At the r2SCAN+rVV10 level, the (010) surface of CoNiAs in Pnma (3.5 Å film) shows a work function φ of 4.51 eV.

At the r2SCAN-L level, TaRhCoZn in I-4m2 (remark: doubtful: it includes the strain energy of another functional's geometry) shows an E_form of -0.35 eV per atom.

According to MACE-MPA-0 (machine-learned potential), Co4Ni15Pt in P4/mmm has a bulk elastic modulus of 222 GPa.

According to LDA, Cs3H5Mn in I4/mcm has a largest single-site spin moment (m_max) of 4.019 Bohr magnetons.

According to r2SCAN, Al(B)^0 in AlAs4BGa2 in Cm (48-atom cell) has an average nearest-neighbor outward relaxation at the defect site of 0.265 Å and a largest atomic shift in the host crystal of 0.277 Å.

According to HISS, the F6ReZn(11-20) surface in R-3 (5.2 Å film) has an ionisation energy of 8.21 eV.

According to rVV10, NbSe8V3 in Imm2 has a DOS within ~0.4 eV of EF of 0.421 states/eV per atom, an electron spin polarization in an energy window around EF of -24.15 %, a largest single-site spin moment (m_max) of 1.113 Bohr magnetons and a NbSe2–VSe2 mixing energy (P63/mmc endmembers as reference) of 5.315 meV atom⁻¹.

According to PET-MAD-S 1.6 (machine-learned potential), GaAl2B2P4N in Imm2 has a shear sound speed (polycrystalline) of 4.946 km/s and a Debye temperature derived from elastic moduli of 665.4 K.

At the HISS level, the Ag6Al(0001) surface in R-3 (4.7 Å film) (remark: doubtful: it includes the strain energy of another functional's geometry) shows a surface formation energy of 0.83 J/m².

At the r2SCAN level, F6HgNa3 in R3 shows a cell parameter a of 5.732 Å and a unit-cell parameter c of 15.04 Å.

At the PBEsol level, Ti2MoWCo6Pt6 in I-42m shows a density of 14.81 g/cm3, a mean nearest-neighbour (NN) spacing of 2.618 Å, a cell parameter a of 5.300 Å, a unit-cell parameter c of 15.16 Å, an average distance d_avg from Mo to the 12 nearest atoms of 2.668 Å and an average distance d_avg from W to the 12 nearest atoms of 2.669 Å.

According to r2SCAN, Va(Li)^0 in lithium yttrium tungstate (LiYW2O8) in P2/c (48-atom cell) has an average nearest-neighbor outward relaxation at the defect site of 0.138 Å and a largest atomic shift in the host crystal of 0.226 Å.

According to PBEsol, Va(Ca)^0 in CaMg4Rh in Pmma (48-atom cell, from the pure elements) has a formation energy of 2.19 eV.

At the PBEsol+SOC level, the AgAl2Ti(100) surface in I-4m2 (5.8 Å film) shows a work function φ of 4.15 eV.

At the PBEsol level, the (110) surface of Ra2LaOsO6 in Fm-3m (12.2 Å film) (remark: not the ground state; doubtful) shows a work function φ of 2.77 eV.

At the r2SCAN+rVV10 level, O4SbV in I4_1/a shows an E_form of -2.03 eV per atom.

At the HSE06 level, KLi2LuSb2 in P-3m1 shows a calculated widest band gap in the vicinity of the Fermi level of 1.165 eV and a calculated HOMO-LUMO gap of 1.165 eV.

According to HSE06, a neutral Cu vacancy in Pt3Cu2Al10 in C2/m (45-atom cell) has a DOS within ~0.4 eV of EF of 0.308 states/eV per atom.

At the PBEsol level, Er(Lu) in fergusonite lutetium niobate in C2/c (1 in 4) shows a cell parameter a of 6.953 Å, a lattice parameter b of 10.79 Å, a unit-cell parameter c of 5.030 Å, a mean dopant-site bond length (CN = 8) of 2.324 Å and a per-atom volume change ΔV/V0 of 0.476 %.

At the HSE06 level, the (100) surface of Hf2PdSi2 in C2/m (13.4 Å film) shows a DOS within ~0.2 eV of EF of 0.323 states/eV per atom.

According to PBEsol, Al(In) (site 2 of 5) in Ag9In5 in P3m1 (6.67% Al) has a DOS within ~0.4 eV of EF of 0.325 states/eV per atom.

At the HSE06 level, Se(Te) in AuCo2Te4 in I4_1/amd (1 in 16) shows a ΔE_sub of -0.03 eV.

At the HLE17 level, Cr4IrMo in F-43m shows a DOS within ~0.4 eV of EF of 1.179 states/eV per atom.

According to rVV10, FeGaMn2 in Fm-3m has a DOS within ~0.2 eV of EF of 1.104 states/eV per atom, a mean Fermi velocity ⟨vF⟩ of 1.380 10⁵ m/s, an electron spin polarization in an energy window around EF of 37.21 % and a largest single-site spin moment (m_max) of 2.543 Bohr magnetons.

At the r2SCAN level, Mg2Hg4SeS5 in P1 shows a density of 5.937 g/cm3, a mean nearest-neighbour (NN) spacing of 2.509 Å, a cell parameter a of 7.178 Å, a lattice parameter b of 7.210 Å, a unit-cell parameter c of 7.215 Å and an average distance d_avg from S to the 4 nearest atoms of 2.533 Å.

At the optPBE-vdW level, IrMo8Ni2Pt4Ru in Imm2 shows an E_form of -0.09 eV per atom.

According to r2SCAN+SOC, Cr(Si) (9-fold site) in diplatinum silicide (Pt2Si) in P31m (1 in 9) has a DOS within ~0.4 eV of EF of 0.335 states/eV per atom, a net μ_spin per cell of 2.8 Bohr magnetons, a largest single-site spin moment (m_max) of 2.871 Bohr magnetons and a largest magnitude of the atomic orbital moment μL of 0.151 Bohr magnetons.

At the WC level, Cr substituting for Sn in Sr2SnO4 in P42/ncm (1 in 4) (remark: doubtful: it includes the strain energy of another functional's geometry) shows a ΔE_sub of -0.98 eV.

According to PBEsol, Ga4SSeTe4 in Cm (remark: doubtful) has an εs of 13.4.

At the r2SCAN level, the theta-Al2Cu(101) surface in I4/mcm (7.5 Å film) shows a surface formation energy of 1.19 J/m².

At the TM level, C5OZr6 in C2/m (remark: doubtful: it includes the strain energy of another functional's geometry) shows an E_form of -1.35 eV per atom.

According to r2SCAN, InY8Zn2 in C2/m has a cell parameter a of 16.28 Å, a lattice parameter b of 5.168 Å, a unit-cell parameter c of 8.313 Å, a density of 5.170 g/cm3, a mean nearest-neighbour (NN) spacing of 3.019 Å and an angle between the a and c axes of the conventional cell of 118.5 °.